DFT results

hexagonal LiHg3 intermetallic in P6_3/mmc, no. 194 by r2SCAN → smallest principal value of the phonon-limited resistivity tensor at 300 K 24.24 μΩ cm